Hᵢ (q = 0) in intermetallic Sr₃Ag₂In₉ in C2/m (28-atom host supercell) was studied in r2SCAN meta-GGA, where its largest shift of a host atom equals 0.288 Å.
Within DFT (PBEsol), Zn substituting for Co in NbCo4Cu in F-43m (1 in 16) (remark: doubtful) is found to have a net spin moment of the cell of 8.386 μB.
Within r²SCAN+D3(BJ), O_S (site 1 of 2) in tantalum disulfide in R3̄m (1-in-16 replacement) is found to have a substitution energy of -1.66 eV.
K4CuAgSb2 in C2/m was studied in HSE06 hybrid DFT, where its volume equals 34.0 Å³ per atom.